Relaxed structures from a DFT study of Pt on In's site in InAl7N8 (Cm)

They can include metastable forms and reference structures, such as a clean host or a free molecule. Learned potentials proposed many of the starting structures, and made any amorphous part.

A periodic cell (Al28In3N32Pt, charge -2, atomic moments summing to 0.8 μB), relaxed in r2SCAN with forces of up to 0.26 eV/Å left:
64
Lattice="-5.0701 6.3149 5.4776 5.0701 6.3149 -5.4776 -5.1002 6.3149 -5.4806" pbc="T T T"
Al -0.044 11.057 -8.251
N -0.728 9.483 -7.43
Al -2.609 9.486 -7.319
Al -2.512 12.631 -7.295
N -0.595 12.627 -7.263
Al -2.628 15.784 -7.308
N 1.807 6.308 -5.451
Al -5.106 9.351 -5.469
N -3.14 9.495 -5.451
In -0.014 9.489 -5.473
N 2.09 9.46 -5.477
In -5.088 12.608 -5.479
N -2.973 12.633 -5.46
N -2.68 6.274 -5.443
Al -0.175 6.306 -5.436
Al -0.031 12.635 -5.408
N -3.157 15.775 -5.448
Al -5.127 15.868 -5.43
Al 2.508 7.847 -4.55
Al -2.572 7.889 -4.531
N -5.825 7.952 -4.485
N -5.745 10.885 -4.5
Al -2.541 11.06 -4.507
Al -2.535 14.205 -4.498
N -5.736 14.324 -4.5
N -0.674 7.822 -4.431
N -0.664 11.172 -4.428
N -5.776 17.252 -4.446
Al -5.119 7.861 -2.778
N -3.19 4.717 -2.696
Al -0.005 4.744 -2.717
N 1.902 4.771 -2.706
N -3.197 7.91 -2.709
Al -0.02 7.887 -2.709
N 1.89 7.868 -2.702
Al -5.128 11.014 -2.746
N -3.222 11.021 -2.72
Al -5.128 14.236 -2.74
N -3.225 14.242 -2.713
Al -0.042 11.112 -2.644
N -0.719 6.313 -1.959
N -5.812 9.443 -1.977
N -0.852 12.635 -1.951
N -5.681 12.622 -1.873
Al -2.51 3.153 -1.824
N -0.595 3.172 -1.817
Al -2.61 6.313 -1.83
Al -2.511 9.478 -1.833
N -0.589 9.475 -1.81
Al -2.678 12.632 -1.796
Al -7.632 12.651 -1.832
Pt -9.79 12.855 -0.212
N -3.144 6.313 0.03
In -5.067 9.444 -0.011
N -2.961 9.485 -0.014
Al -2.524 4.711 0.944
Al -2.51 7.919 0.93
Al -2.491 11.09 0.93
Al -7.621 11.024 0.978
N -5.725 11.104 1.039
N -5.724 7.78 1.061
N -3.179 4.748 2.747
N -3.141 7.908 2.715
Al -5.073 7.837 2.871

A periodic cell (Al56In7N64Pt, charge +1, atomic moments summing to 1.6 μB), relaxed in r2SCAN:
128
Lattice="-10.1702 -6.3149 -0.003 10.1702 -6.3149 0.003 0.0301 -6.3149 10.9582" pbc="T T T"
In -5.082 -9.455 0.003
N -2.961 -9.474 0.013
Al -0.003 -9.462 0.015
N 1.932 -9.461 0.025
N -8.22 -6.313 0.012
Al -5.104 -6.314 0.032
N -3.161 -6.314 0.028
In 0.014 -6.314 0
N 2.128 -6.313 0.008
Al 5.067 -6.312 0.035
N 7.06 -6.312 0.026
In -5.083 -3.172 0.003
N -2.96 -3.153 0.015
Al -0.004 -3.165 0.014
N 1.931 -3.165 0.025
Al -2.543 -11.044 0.964
Al 2.495 -11.024 0.973
N -0.623 -10.947 1.017
N -0.654 -8.015 1.01
Al -7.674 -7.916 0.97
Al -2.529 -7.891 0.957
Al 2.562 -7.882 0.961
Al 7.628 -7.895 0.967
N -5.797 -7.758 1
N 4.445 -7.78 1.014
N -5.797 -4.869 0.999
N 4.445 -4.845 1.013
Al -2.528 -4.737 0.958
Al 2.561 -4.743 0.96
N -0.653 -4.612 1.009
N -0.622 -1.679 1.017
Al -5.11 -7.869 2.749
Al 0.006 -14.207 2.787
N -3.168 -11.07 2.762
Al 5.06 -11.073 2.752
Al 0.007 -11.047 2.785
N 1.906 -11.029 2.778
N -8.265 -7.912 2.774
N -3.19 -7.874 2.753
Al -0.003 -7.911 2.752
N 1.913 -7.909 2.764
Al 5.082 -7.874 2.761
N 7.003 -7.873 2.765
N -3.191 -4.753 2.753
Al 5.082 -4.751 2.76
Al -0.001 -4.717 2.752
N 1.915 -4.717 2.764
N -0.711 -9.476 3.511
N -5.799 -6.314 3.525
N 4.385 -6.313 3.525
N -0.71 -3.151 3.511
Al -2.496 -6.314 3.646
Al -2.49 -12.628 3.662
N -0.571 -12.626 3.679
Al 2.491 -12.628 3.664
Al -7.572 -9.477 3.658
N -5.653 -9.469 3.66
Al -2.602 -9.466 3.65
Al 2.598 -9.463 3.661
N 4.517 -9.472 3.662
Al 7.568 -9.477 3.655
N -0.571 -6.313 3.66
Al 2.495 -6.313 3.654
In -5.063 -12.629 5.479
N -2.952 -12.628 5.487
Al -0.006 -12.628 5.531
N 1.945 -12.628 5.511
N -8.04 -9.47 5.483
Al -5.09 -9.47 5.514
N -3.137 -9.47 5.503
In 0.018 -9.472 5.474
N 2.131 -9.471 5.486
Al 5.08 -9.471 5.518
N 7.033 -9.473 5.507
In -5.06 -6.314 5.475
N -2.948 -6.313 5.479
Al -0.006 -6.313 5.515
N 1.945 -6.313 5.505
In 0.017 -3.155 5.474
Al -2.527 -14.205 6.437
Al 2.567 -14.208 6.437
Al -2.527 -11.051 6.438
Al 7.65 -11.051 6.432
Al -7.602 -11.046 6.424
Al 2.567 -11.048 6.437
Al -2.52 -7.89 6.428
Al 2.568 -7.895 6.427
N -0.647 -14.096 6.499
N -0.647 -11.16 6.499
N -5.728 -10.936 6.494
N 4.446 -10.936 6.497
N -5.724 -8.005 6.494
N 4.442 -8.005 6.497
N -0.64 -7.777 6.502
N -0.641 -4.85 6.504
Al 0.03 -17.345 8.235
N -3.17 -14.22 8.249
Al 0.014 -14.18 8.236
N 1.93 -14.188 8.246
N -8.242 -11.058 8.237
Al 0.014 -11.076 8.236
N 1.93 -11.068 8.246
Al -5.087 -11.032 8.238
N -3.17 -11.035 8.25
Al 5.1 -11.029 8.235
N 7.022 -11.033 8.247
Al -5.071 -7.911 8.232
N -3.148 -7.909 8.243
Al 0.029 -7.909 8.233
N 1.928 -7.882 8.24
Al 5.083 -7.909 8.241
N -0.692 -12.628 9.008
N -5.768 -9.467 9.007
N 4.401 -9.474 9.009
N -0.659 -6.312 8.985
Al -2.479 -15.779 9.134
N -0.557 -15.776 9.143
Al 2.517 -15.777 9.131
Al -7.602 -12.628 9.106
Al -2.578 -12.628 9.134
Al 2.618 -12.628 9.135
N 4.547 -12.627 9.146
Al 7.574 -12.628 9.123
Al -2.478 -9.477 9.134
N -0.557 -9.478 9.141
Al 2.517 -9.478 9.131
N -5.684 -12.628 9.161
Pt 10.129 -12.63 10.92

A periodic cell (Al56In7N64Pt, charge +3), relaxed in r2SCAN:
128
Lattice="-10.1702 -6.3149 -0.003 10.1702 -6.3149 0.003 0.0301 -6.3149 10.9582" pbc="T T T"
In -5.081 -9.454 0.003
N -2.948 -9.482 0.017
N 1.934 -9.464 0.026
N -8.281 -6.314 0.028
Al -5.095 -6.315 0.035
N -3.153 -6.315 0.03
In 0.021 -6.316 0.001
N 2.134 -6.315 0.011
Al 5.03 -6.315 0.036
N 7.037 -6.315 0.029
In -5.081 -3.176 0.002
N 1.934 -3.165 0.026
N -2.948 -3.148 0.018
Al -2.615 -11.055 0.967
N -0.617 -11.039 0.966
Al 2.512 -10.999 0.993
N -0.649 -8.031 1.012
Al -7.658 -7.944 0.99
Al -2.531 -7.893 0.963
Al 2.566 -7.881 0.969
Al 7.553 -7.89 0.971
N -5.797 -7.758 1.001
N 4.448 -7.788 1.019
N -5.796 -4.871 0.999
N 4.447 -4.842 1.019
Al -2.531 -4.737 0.963
Al 2.565 -4.749 0.969
N -0.649 -4.601 1.012
N -0.62 -1.594 0.966
Al 0.032 -14.2 2.831
N -3.168 -11.075 2.765
Al 0.032 -11.059 2.829
Al 5.064 -11.073 2.759
N 1.908 -11.033 2.781
N -8.263 -7.912 2.778
Al -5.106 -7.871 2.756
N -3.187 -7.877 2.753
Al 0.007 -7.908 2.755
N 1.915 -7.912 2.766
Al 5.072 -7.874 2.772
N 7.001 -7.87 2.769
N -3.188 -4.752 2.753
Al 5.072 -4.755 2.771
Al 0.007 -4.723 2.755
N 1.915 -4.718 2.767
N -0.714 -9.488 3.487
N -5.791 -6.315 3.525
N 4.379 -6.315 3.53
N -0.715 -3.143 3.487
Al -2.5 -12.629 3.673
N -0.574 -12.63 3.674
Al 2.508 -12.63 3.676
Al -7.568 -9.486 3.668
N -5.653 -9.471 3.663
Al -2.614 -9.467 3.651
Al 2.602 -9.459 3.671
N 4.517 -9.473 3.666
Al 7.555 -9.477 3.655
Al -2.503 -6.315 3.651
N -0.574 -6.315 3.663
Al 2.494 -6.315 3.661
In -5.064 -12.63 5.482
N -2.953 -12.63 5.492
Al -0.004 -12.63 5.539
N 1.94 -12.63 5.51
N -8.053 -9.473 5.487
Al -5.088 -9.471 5.517
N -3.131 -9.471 5.505
In 0.01 -9.47 5.471
N 2.118 -9.471 5.49
Al 5.082 -9.473 5.521
N 7.038 -9.473 5.508
In -5.063 -6.315 5.479
N -2.949 -6.314 5.484
Al 0.003 -6.315 5.514
N 1.944 -6.315 5.512
In 0.01 -3.16 5.472
Al -2.527 -14.205 6.439
Al 2.566 -14.209 6.436
Al -2.527 -11.054 6.439
Al 7.638 -11.054 6.432
Al -7.596 -11.048 6.419
Al 2.566 -11.05 6.436
Al -2.531 -7.89 6.429
Al 2.574 -7.897 6.422
N -0.645 -14.104 6.495
N -0.645 -11.156 6.495
N -5.726 -10.937 6.497
N 4.444 -10.936 6.496
N -5.726 -8.008 6.493
N 4.444 -8.007 6.5
N -0.645 -7.766 6.521
N -0.645 -4.864 6.522
Al 0.059 -17.303 8.219
Al 0.019 -14.175 8.229
N 1.931 -14.19 8.248
N -8.237 -11.059 8.245
Al 0.019 -11.084 8.228
N 1.931 -11.07 8.248
Al -5.083 -11.032 8.237
Al 5.092 -11.029 8.232
Al 0.058 -7.955 8.217
Al -5.078 -7.914 8.228
N -3.146 -7.911 8.248
N 1.933 -7.886 8.248
Al 5.087 -7.912 8.241
N -3.168 -14.222 8.252
N -3.168 -11.037 8.252
N 7.024 -11.033 8.251
N -0.687 -12.63 9.01
N -5.761 -9.469 9.009
N 4.408 -9.474 9.012
Al -2.482 -15.776 9.131
N -0.554 -15.781 9.145
Al 2.531 -15.771 9.13
Al -7.585 -12.63 9.081
Al -2.575 -12.63 9.133
Al 2.62 -12.63 9.132
N 4.552 -12.629 9.146
Al 7.494 -12.629 9.131
Al -2.481 -9.483 9.131
N -0.554 -9.478 9.145
Al 2.531 -9.489 9.13
N -0.652 -6.314 9.094
N -5.686 -12.629 9.17
Al 0.054 -15.74 10.945
Pt 10.083 -12.633 10.938
Al 0.054 -9.522 10.945

A periodic cell (Al56In7N64Pt, charge -1, atomic moments summing to 1.5 μB), relaxed in r2SCAN:
128
Lattice="-10.1702 -6.3149 -0.003 10.1702 -6.3149 0.003 0.0301 -6.3149 10.9582" pbc="T T T"
N -2.97 -9.485 0.003
Al -0.029 -9.542 0.033
N 1.934 -9.474 0.031
Al -5.146 -6.315 0.04
N -3.164 -6.315 0.031
In -0.016 -6.315 0.008
N 2.098 -6.315 0.009
Al 5.024 -6.315 0.041
N 6.941 -6.315 0.029
N 1.934 -3.157 0.032
N -2.97 -3.145 0.004
Al -0.028 -3.088 0.033
Al -2.54 -11.09 0.935
Al 7.631 -7.855 0.939
N -0.699 -10.997 0.993
Al 2.568 -11.049 0.96
N -0.659 -8.033 1.008
Al -7.602 -7.896 0.957
Al -2.543 -7.908 0.953
Al 2.529 -7.895 0.956
N -5.708 -7.808 1.034
N 4.403 -7.781 1.024
N -5.708 -4.821 1.034
N 4.403 -4.848 1.024
Al -2.542 -4.722 0.954
Al 2.529 -4.735 0.957
N -0.659 -4.597 1.008
N -0.699 -1.633 0.993
Al -0.005 -11.073 2.71
Al 10.166 -7.872 2.714
N -3.191 -11.073 2.762
Al 5.095 -11.063 2.768
N 1.92 -11.033 2.767
N -8.251 -7.912 2.764
Al -5.075 -7.881 2.765
N -3.16 -7.878 2.775
Al -0.015 -7.926 2.753
N 1.899 -7.914 2.768
Al 5.068 -7.874 2.76
N 6.979 -7.871 2.765
N -3.161 -4.752 2.775
Al 5.068 -4.755 2.76
Al -0.014 -4.705 2.753
N 1.9 -4.715 2.769
N -0.698 -9.497 3.513
N -5.778 -6.315 3.527
N 4.365 -6.315 3.528
N -0.699 -3.134 3.514
Al -2.491 -12.63 3.646
Al 2.497 -12.63 3.65
Al -2.587 -9.485 3.646
Al 7.583 -9.459 3.649
N -0.573 -12.63 3.674
Al -7.58 -9.469 3.654
N -5.656 -9.472 3.671
Al 2.59 -9.476 3.657
N 4.514 -9.472 3.674
Al -2.482 -6.315 3.661
N -0.564 -6.315 3.67
Al 2.477 -6.315 3.652
In -5.063 -12.63 5.473
N -2.951 -12.63 5.484
Al -0.007 -12.63 5.51
N 1.947 -12.63 5.506
N -8.043 -9.473 5.484
Al -5.088 -9.473 5.515
N -3.133 -9.469 5.506
In 0.013 -9.465 5.479
N 2.127 -9.471 5.486
Al 5.082 -9.471 5.518
N 7.037 -9.475 5.509
In -5.058 -6.315 5.485
N -2.946 -6.315 5.492
Al -0.007 -6.315 5.537
N 1.945 -6.315 5.505
In 0.013 -3.166 5.48
Al -2.515 -14.207 6.434
Al 2.559 -14.212 6.436
Al -2.515 -11.052 6.434
Al -7.607 -11.048 6.433
Al 2.558 -11.047 6.435
Al 2.562 -7.896 6.436
N -0.638 -14.095 6.493
N -0.639 -11.164 6.493
Al 7.655 -11.055 6.455
N -5.725 -10.936 6.488
N 4.438 -10.935 6.495
N -5.732 -8.009 6.492
N 4.445 -8.008 6.491
Al -2.514 -7.888 6.452
N -0.636 -7.777 6.525
N -0.636 -4.852 6.526
N -3.153 -14.234 8.238
Al -0.001 -14.196 8.241
N 1.917 -14.193 8.244
Al 5.082 -14.227 8.241
N -8.237 -11.068 8.232
Al -0.001 -11.064 8.241
N 1.916 -11.067 8.243
Al -5.068 -11.032 8.229
N -3.153 -11.026 8.239
Al 5.082 -11.032 8.241
N -3.179 -7.911 8.247
N 1.933 -7.877 8.235
Al 5.103 -7.912 8.232
Al 10.179 -11.101 8.307
N 6.991 -11.034 8.25
Al 0.009 -7.844 8.303
N -0.7 -12.63 9.005
N -5.782 -9.476 8.999
N 4.388 -9.468 9.002
Al -2.474 -15.796 9.135
N -0.558 -15.786 9.143
Al 2.499 -15.794 9.136
Al -7.543 -12.63 9.111
N -5.605 -12.63 9.112
Al -2.594 -12.63 9.134
Al 2.591 -12.63 9.135
N 4.506 -12.63 9.14
Al -2.474 -9.463 9.135
N -0.557 -9.473 9.143
Al 2.498 -9.466 9.136
N -0.746 -6.315 9.063
Al 7.576 -12.63 9.172
Pt -9.795 -12.63 10.947
In 5.125 -15.773 10.957
N -7.746 -12.63 10.951
In 5.125 -9.487 10.956

A periodic cell (Al56In7N64Pt, charge -3), relaxed in r2SCAN:
128
Lattice="-10.1702 -6.3149 -0.003 10.1702 -6.3149 0.003 0.0301 -6.3149 10.9582" pbc="T T T"
Al -0.04 -9.587 0.028
N -2.986 -9.489 -0.001
N 1.927 -9.463 0.023
Al -5.234 -6.315 0.036
N -3.193 -6.315 0.031
In -0.031 -6.316 0.004
N 2.091 -6.315 0.001
Al 5.012 -6.315 0.05
N 6.916 -6.315 0.037
N 1.927 -3.167 0.023
N -2.985 -3.141 0
Al -0.04 -3.044 0.028
N -7.818 -6.314 0.106
Al -2.49 -11.091 0.928
Al -2.548 -7.908 0.943
Al 2.513 -7.899 0.945
Al 7.68 -7.853 0.931
Al -2.548 -4.722 0.944
Al 2.513 -4.731 0.946
N -0.684 -10.959 1.037
Al 2.523 -11.049 0.969
N -0.665 -8.03 1
Al -7.647 -7.895 0.966
N -5.731 -7.823 1.041
N 4.386 -7.782 1.021
N -5.731 -4.806 1.04
N 4.385 -4.848 1.021
N -0.665 -4.601 1.001
N -0.683 -1.67 1.037
Al -0.022 -11.064 2.709
Al -0.028 -7.931 2.747
Al 5.071 -7.875 2.748
Al 10.148 -7.881 2.712
Al 5.07 -4.755 2.748
Al -0.028 -4.7 2.747
N -3.195 -11.075 2.763
Al 5.086 -11.062 2.762
N 1.905 -11.028 2.782
N -8.266 -7.917 2.779
Al -5.084 -7.882 2.76
N -3.169 -7.878 2.774
N 1.893 -7.913 2.76
N 6.976 -7.87 2.766
N -3.17 -4.752 2.774
N 1.893 -4.716 2.761
N -0.703 -9.487 3.537
N -5.788 -6.315 3.528
N 4.36 -6.315 3.515
N -0.703 -3.143 3.537
Al -2.491 -12.63 3.644
Al 2.481 -12.63 3.642
Al -7.589 -9.467 3.645
Al -2.584 -9.486 3.646
Al 2.581 -9.477 3.648
Al 7.586 -9.459 3.649
Al 2.469 -6.315 3.642
N -0.578 -12.63 3.686
N -5.66 -9.476 3.667
N 4.51 -9.468 3.669
Al -2.482 -6.315 3.662
N -0.568 -6.315 3.669
N -2.957 -12.629 5.484
Al -0.024 -12.629 5.513
N 1.932 -12.63 5.503
N -8.041 -9.465 5.466
Al -5.087 -9.467 5.51
N -3.138 -9.464 5.506
In 0.014 -9.458 5.494
N 2.129 -9.48 5.468
Al 5.083 -9.477 5.513
N 7.032 -9.48 5.509
In -5.057 -6.315 5.484
N -2.947 -6.315 5.499
N 1.951 -6.315 5.488
In 5.105 -6.315 5.464
In 0.014 -3.172 5.494
Al -0.01 -6.315 5.553
Al -2.533 -14.208 6.44
Al 2.539 -14.211 6.428
Al -2.533 -11.05 6.44
Al -7.601 -11.04 6.411
Al 2.539 -11.048 6.428
Al 2.569 -7.904 6.414
N -0.655 -14.093 6.495
N -0.655 -11.166 6.496
Al 7.673 -11.059 6.474
N -5.717 -10.934 6.471
N 4.415 -10.939 6.481
N -5.756 -8.005 6.478
N 4.453 -8.01 6.474
Al -2.497 -7.884 6.472
N -0.624 -7.787 6.531
N -0.624 -4.843 6.531
N -3.188 -14.225 8.239
Al -0.019 -14.199 8.245
N 1.903 -14.186 8.238
Al 5.045 -14.24 8.229
Al -0.02 -11.06 8.245
N 1.903 -11.073 8.237
N -8.212 -11.022 8.165
Al -5.116 -11.048 8.237
N -3.187 -11.035 8.24
Al 5.045 -11.02 8.229
N 6.925 -11.008 8.235
N -3.245 -7.937 8.232
N 1.958 -7.923 8.168
Al 5.053 -7.897 8.24
Al 0.026 -17.455 8.379
Al 0.026 -7.804 8.379
N -0.964 -6.315 8.855
N -0.72 -12.63 8.999
N -5.804 -9.476 9
N 4.366 -9.469 9.003
Al -2.494 -15.797 9.13
N -0.586 -15.769 9.136
Al 2.48 -15.801 9.124
N -5.681 -12.63 9.12
Al -2.618 -12.63 9.142
Al 2.573 -12.63 9.129
N 4.49 -12.63 9.138
Al -2.494 -9.462 9.13
N -0.586 -9.49 9.137
Al 2.481 -9.459 9.124
Al -7.729 -12.629 9.175
Al 7.456 -12.63 9.151
Pt 0.344 -6.313 10.474
In 5.114 -15.772 10.952
In 5.114 -9.487 10.952

A periodic cell (Al56In7N64Pt, charge -2, atomic moments summing to 0.8 μB), relaxed in r2SCAN with forces of up to 0.12 eV/Å left:
128
Lattice="-10.1702 -6.3149 -0.003 10.1702 -6.3149 0.003 0.0301 -6.3149 10.9582" pbc="T T T"
Al -0.045 -9.563 0.035
N -2.988 -9.485 0.001
N 1.918 -9.47 0.028
Al -5.225 -6.315 0.029
N -3.186 -6.315 0.027
In -0.021 -6.315 0.008
N 2.094 -6.315 0.011
Al 5.022 -6.315 0.036
N 6.932 -6.315 0.018
N 1.918 -3.16 0.028
In 5.075 -3.162 0.001
N -2.988 -3.146 0.002
Al -0.045 -3.067 0.035
Pt -9.719 -6.315 0.277
Al -2.56 -11.092 0.935
Al -2.559 -7.905 0.947
Al 7.61 -7.853 0.938
Al -2.559 -4.725 0.947
Al 2.514 -11.076 0.958
N -0.74 -10.983 1.017
N -0.674 -8.037 1
Al -7.656 -7.869 0.955
Al 2.518 -7.9 0.955
N -5.738 -7.812 1.042
N 4.394 -7.781 1.018
N -5.738 -4.818 1.042
N 4.394 -4.849 1.019
Al 2.519 -4.729 0.956
N -0.674 -4.593 1
N -0.741 -1.647 1.016
Al 0.008 -14.157 2.693
Al 0.008 -11.103 2.694
Al -0.027 -7.934 2.745
Al -0.027 -4.696 2.745
N -3.205 -11.081 2.766
Al 5.083 -11.063 2.766
N 1.933 -11.022 2.8
N -8.237 -7.922 2.797
Al -5.087 -7.881 2.764
N -3.17 -7.884 2.773
N 1.892 -7.914 2.768
Al 5.062 -7.873 2.756
N 6.966 -7.864 2.769
Al 5.062 -4.757 2.756
N -3.17 -4.747 2.773
N 1.892 -4.716 2.769
N -0.699 -9.509 3.504
N -5.779 -6.315 3.533
N 4.355 -6.315 3.524
N -0.699 -3.121 3.504
Al -2.585 -9.492 3.641
Al 7.585 -9.453 3.644
Al 2.467 -6.314 3.649
Al -2.494 -12.63 3.655
N -0.582 -12.63 3.699
Al 2.498 -12.63 3.662
Al -7.576 -9.473 3.657
N -5.654 -9.477 3.673
Al 2.595 -9.471 3.659
N 4.516 -9.467 3.676
Al -2.491 -6.315 3.654
N -0.574 -6.315 3.655
N -2.956 -12.63 5.493
Al -0.009 -12.63 5.524
N 1.946 -12.63 5.519
N -8.038 -9.47 5.484
Al -5.083 -9.469 5.512
N -3.132 -9.469 5.504
In 0.017 -9.475 5.465
N 2.132 -9.475 5.487
Al 5.087 -9.475 5.515
N 7.038 -9.476 5.507
In -5.054 -6.315 5.485
N -2.943 -6.315 5.492
Al -0.015 -6.315 5.523
N 1.942 -6.315 5.504
In 5.105 -6.315 5.471
In 0.016 -3.155 5.465
Al -2.517 -14.209 6.436
Al 2.558 -14.212 6.441
Al -7.61 -11.042 6.425
Al -2.517 -11.049 6.436
Al 2.558 -11.047 6.441
Al 2.56 -7.902 6.428
N -0.642 -14.097 6.5
N -0.642 -11.162 6.5
Al 7.667 -11.056 6.455
N -5.726 -10.932 6.48
N 4.439 -10.937 6.497
N -5.732 -8.007 6.494
N 4.444 -8.012 6.483
Al -2.503 -7.888 6.452
N -0.628 -7.787 6.502
N -0.628 -4.843 6.502
N -3.155 -14.237 8.237
Al -0.007 -14.198 8.248
N 1.912 -14.193 8.246
Al 5.087 -14.225 8.243
N -8.243 -11.062 8.213
Al -0.007 -11.062 8.248
N 1.911 -11.067 8.245
Al -5.066 -11.025 8.221
N -3.155 -11.023 8.237
Al 5.087 -11.034 8.243
N 6.992 -11.037 8.247
N -3.178 -7.908 8.244
N 1.927 -7.883 8.216
Al 5.104 -7.92 8.224
Al -0.003 -7.829 8.297
Al -0.002 -4.802 8.297
N -0.71 -12.63 9.006
N -5.789 -9.474 8.997
N 4.381 -9.47 9
N -0.72 -6.315 9.002
Al -2.48 -15.802 9.136
N -0.565 -15.788 9.142
Al 2.489 -15.799 9.136
Al -7.545 -12.63 9.057
N -5.596 -12.63 9.074
Al -2.608 -12.63 9.138
Al 2.582 -12.63 9.138
N 4.497 -12.63 9.139
Al -2.48 -9.458 9.135
N -0.565 -9.472 9.142
Al 2.489 -9.462 9.135
Al 7.635 -12.63 9.165
N -7.671 -12.63 10.863
In 5.106 -15.783 10.959

A periodic cell (Al56In7N64Pt, atomic moments summing to 2.4 μB), relaxed in r2SCAN:
128
Lattice="-10.1702 -6.3149 -0.003 10.1702 -6.3149 0.003 0.0301 -6.3149 10.9582" pbc="T T T"
In -5.076 -9.473 0.003
N -2.962 -9.481 0.01
Al -0.014 -9.495 0.027
N 1.932 -9.473 0.031
N -8.012 -6.315 0.015
Al -5.107 -6.315 0.039
N -3.151 -6.315 0.031
In 0.002 -6.315 0.005
N 2.115 -6.315 0.011
Al 5.044 -6.315 0.041
N 6.988 -6.315 0.029
In -5.076 -3.158 0.003
N 1.932 -3.157 0.031
N -2.962 -3.149 0.011
Al -0.014 -3.135 0.027
Al -2.538 -11.071 0.948
N -0.657 -10.961 1.013
Al 2.542 -11.046 0.965
N -0.653 -8.022 1.012
Al -7.628 -7.898 0.963
Al -2.531 -7.901 0.958
Al 2.544 -7.893 0.961
Al 7.631 -7.874 0.952
N -5.744 -7.781 1.018
N 4.422 -7.783 1.021
N -5.744 -4.849 1.017
N 4.421 -4.847 1.021
Al -2.531 -4.729 0.958
Al 2.544 -4.737 0.961
N -0.652 -4.608 1.012
N -0.658 -1.668 1.013
Al 0.004 -14.204 2.756
N -3.177 -11.073 2.761
Al 0.004 -11.055 2.756
Al 5.08 -11.069 2.761
N 1.915 -11.033 2.772
N -8.256 -7.912 2.769
Al -5.089 -7.876 2.758
N -3.173 -7.877 2.766
Al -0.007 -7.917 2.756
N 1.907 -7.913 2.769
Al 5.077 -7.875 2.761
N 6.993 -7.872 2.765
N -3.174 -4.753 2.766
Al 5.077 -4.755 2.761
Al -0.006 -4.713 2.756
N 1.908 -4.717 2.769
N -0.704 -9.484 3.516
N -5.786 -6.315 3.528
N 4.377 -6.315 3.529
N -0.705 -3.145 3.516
Al -2.594 -9.477 3.65
Al -2.49 -12.63 3.656
N -0.569 -12.629 3.675
Al 2.497 -12.63 3.658
Al -7.574 -9.474 3.657
N -5.653 -9.472 3.667
Al 2.596 -9.471 3.66
N 4.517 -9.472 3.67
Al 7.575 -9.468 3.653
Al -2.489 -6.315 3.655
N -0.568 -6.315 3.665
Al 2.487 -6.315 3.656
In -5.063 -12.63 5.479
N -2.951 -12.63 5.487
Al -0.005 -12.63 5.521
N 1.948 -12.63 5.51
N -8.039 -9.473 5.487
Al -5.089 -9.473 5.518
N -3.135 -9.471 5.506
In 0.019 -9.472 5.478
N 2.131 -9.471 5.49
Al 5.081 -9.471 5.521
N 7.035 -9.473 5.509
In -5.059 -6.315 5.483
N -2.947 -6.315 5.488
Al -0.006 -6.315 5.524
N 1.945 -6.315 5.509
In 0.019 -3.159 5.478
Al -2.52 -14.207 6.437
Al 2.564 -14.211 6.439
Al -2.52 -11.052 6.437
Al 7.652 -11.054 6.444
Al -7.605 -11.05 6.435
Al 2.564 -11.048 6.439
Al -2.517 -7.891 6.441
Al 2.565 -7.894 6.438
N -0.641 -14.096 6.497
N -0.641 -11.164 6.498
N -5.726 -10.938 6.496
N 4.443 -10.936 6.498
N -5.727 -8.008 6.495
N 4.444 -8.007 6.499
N -0.638 -7.78 6.508
N -0.638 -4.85 6.509
N -3.161 -14.227 8.245
Al 0.009 -14.19 8.239
N 1.925 -14.193 8.248
Al 5.091 -14.227 8.241
N -8.241 -11.068 8.243
Al 0.008 -11.07 8.24
N 1.924 -11.067 8.248
Al -5.077 -11.034 8.238
N -3.161 -11.033 8.246
Al 5.091 -11.032 8.241
N 7.006 -11.034 8.25
N -3.164 -7.911 8.247
N 1.929 -7.876 8.246
Al 5.093 -7.91 8.241
Al 0.019 -17.378 8.259
Al 0.018 -7.881 8.258
N -0.692 -12.63 9.007
N -5.774 -9.473 9.007
N 4.395 -9.472 9.01
N -0.71 -6.315 9.002
Al -2.476 -15.788 9.136
N -0.557 -15.783 9.144
Al 2.509 -15.789 9.138
Al -7.569 -12.63 9.131
N -5.642 -12.63 9.146
Al -2.581 -12.63 9.135
Al 2.604 -12.63 9.137
N 4.524 -12.629 9.145
Al 7.572 -12.63 9.149
Al -2.476 -9.472 9.136
N -0.557 -9.476 9.144
Al 2.508 -9.471 9.138
Pt -10.07 -12.63 10.917
